Computed values

A neutral Se vacancy in Pb3S2Se (space group P-3m1) (24-atom cell) was studied in DFT (PBEsol), where its average outward displacement of the defect's nearest neighbors equals -0.074 angstrom and its largest displacement of a host atom equals 0.119 angstrom.

Within PBE+D3(BJ), sulfur-site phosphorus (P(S)) (site 2 of 7) in W4S7Te (space group P3m1) (1 out of 21) is found to have a substitution energy E_sub of 1.50 eV.

intermetallic PtCoFe6 (space group R-3m) was studied in DFT (PBEsol), where its electronic density of states near the Fermi level (within about 0.4 eV) equals 0.774 states/eV per atom, its spin polarization near the Fermi level equals -29.41 % and its largest atomic spin magnetic moment equals 2.741 μB.

Within HSE06@PBE, a (1 0 0)-oriented Ga2AlAsSb2 surface (space group Imm2) (8.6 Å slab) is found to have an ionization energy of 4.99 eV.

NbC (space group F-43m) was studied in rSCAN, where its electronic density of states near the Fermi level (within about 0.2 eV) equals 0.442 states/eV per atom and its average Fermi velocity equals 5.838 10⁵ m/s.

Within DFT (r2SCAN), PtPdGeSi (space group Pmc2_1) (remark: doubtful: it includes the strain energy of another functional's geometry) is found to have a formation energy of -0.50 eV/atom.

TiSiC2 (space group R3m) was studied in DFT (PBEsol), where its formation energy equals -0.09 eV/atom.

intermetallic Ni3Fe (space group I4/mmm) was studied in DFT (PBEsol), where its net magnetization equals 1.13 μ_B/atom. In the lab, Ni3Fe (Cu3Au type, Pm-3m) shows a saturation moment per atom of 1.2 μB (0 K, ordered state).

Within DFT (PBEsol), HfSiO4 (space group P2_1/m) is found to have an average distance d_avg from Si to the 7 nearest atoms of 2.115 angstrom.

Within DFT (PBEsol), the (1 0 0) surface of yttrium scandium indium nitride (YSc3In2N6) (space group C2/m) (4.9 Å slab) is found to have an average nearest-neighbor distance ⟨d_NN⟩ of 2.180 angstrom, a slab thickness d between the centres of the outermost atoms of 3.551 angstrom and a smallest interatomic separation of 2.098 angstrom.

Within DFT (PBEsol), the (11-20) surface of beta-MoB2 (space group R-3m) (6.0 Å film) (remark: doubtful: it includes the strain energy of another functional's geometry) is found to have a surface formation energy of 3.45 J/m^2.

Within DFT (LDA), AuCu3-type YPt3 is found to have an electronic density of states near the Fermi level (within about 0.4 eV) of 0.606 states/eV per atom.

The (1 0 0) surface of cobalt zirconium silicide (Co2ZrSi2) (space group I4/mmm) (3.7 Å slab) was studied in DFT (PBE), where its electronic density of states near the Fermi level (within about 0.2 eV) equals 0.888 states/eV per atom.

Within DFT (LDA), a neutral Si vacancy (site 7 of 7) in Ge2Si7C3 (space group Cm) (36-atom cell) is found to have a largest atomic spin magnetic moment of 0.001 μB.

W2SSe2Te (space group Cm) was studied in rev-vdW-DF2, where its computed bandgap equals 0.82 eV.

Within SevenNet-l3i5 (machine-learned potential), neutral silicon on the tungsten site (Si(W)) (next to 2 Ge and 8 Si) in W2GeSi3 (space group Pm) (24-atom supercell, referenced to the pure elements) is found to have an E_f of 3.54 eV.

Within revTPSS, intermetallic FeCo6 (space group R-3) is found to have an electronic density of states near the Fermi level (within about 0.4 eV) of 0.960 states/eV per atom, a spin polarization near the Fermi level of -62.96 % and a largest atomic spin magnetic moment of 2.531 μB.

Within DFT (LDA), the (0 1 0) surface of titanium niobium oxide (TiNbO4) (space group Cmmm) (6.7 Å slab) is found to have an average nearest-neighbor distance ⟨d_NN⟩ of 1.893 angstrom, a slab thickness d between the centres of the outermost atoms of 6.163 angstrom and a smallest interatomic separation of 1.837 angstrom.

Within DFT (PBEsol), InMo (space group Pm-3m) is found to have an electronic density of states near the Fermi level (within about 0.4 eV) of 1.079 states/eV per atom and a ΔE_mix vs. Im-3m Mo and Im-3m In of 535.9 meV/atom.

H substituting for O (4-fold site) in NaLiNb2O6 (space group R3) (1 in 24) was studied in DFT (PBE) (remark: doubtful: it includes the strain energy of another functional's geometry), where its substitution energy E_sub equals 4.49 eV.

Neutral aluminum on the scandium site (Al(Sc)) in scandium gallium aluminum nitride (ScGa2AlN4) (space group P-42m) (32-atom supercell, referenced to the pure elements) was studied in DFT (PBEsol), where its E_f equals 0.00 eV.

PNbO4 (space group Pna2_1) was studied in DFT (PBE) (remark: doubtful: it includes the strain energy of another functional's geometry), where its formation energy equals -2.09 eV/atom.

a (0 1 0)-oriented CdZnSSe surface (space group Pmc2_1) (7.0 Å slab) was studied in DFT (LDA), where its EA equals 4.21 eV.

Neutral silicon on the germanium site (Si(Ge)) in SiGe (space group Pmma) (-1.2% equibiaxial strain in (100) ∥ cubic {110}, supercell size: 32 atoms, μ at the Si-rich limit) was studied in revTPSS (remark: doubtful: it includes the strain energy of another functional's geometry), where its E_f equals 0.01 eV.

indium gallium aluminum antimonide (In5GaAl4Sb10) (space group Pm) was studied in DFT (PBEsol), where its cell volume per atom equals 31.8 Å3/atom.

Tellurium-site iodine (I(Te)) (site 2 of 3) in W2SeTe3 (space group P3m1) (1 out of 12) was studied in r2SCAN+rVV10 (remark: doubtful: it includes the strain energy of another functional's geometry), where its substitution energy E_sub equals 1.21 eV.

Within PBE+D3(BJ), SbVS4 (space group P-6m2) is found to have a unit-cell edge length a of 3.346 angstrom and a c-axis length of 11.93 angstrom.

Within DFT (PBEsol), Y3Sb2P (space group Immm) is found to have a formation energy of -1.31 eV/atom.

a (0 0 1)-oriented BiSeCl surface (space group Pnma) (7.5 Å slab) was studied in DFT (PBEsol), where its ionization energy equals 5.97 eV.

Within PET-MAD-S 1.6+D3(BJ) (machine-learned potential), a (1 0 0)-oriented orthorhombic perovskite SrHfO3 surface (space group Pnma) (8.6 Å slab) is found to have a surface formation energy of 1.70 J/m^2.

MgCdTi2O6 (space group R3) was studied in DFT (PBE), where its formation energy equals -2.56 eV/atom.

A neutral vacant tungsten site (Va(W)) (site 2 of 2) in tungsten molybdenum rhenium sulfide (W2MoReS8) (space group Pmm2) (24-atom supercell, referenced to the pure elements) was studied in rev-vdW-DF2 (remark: doubtful: it includes the strain energy of another functional's geometry), where its E_f equals 5.72 eV.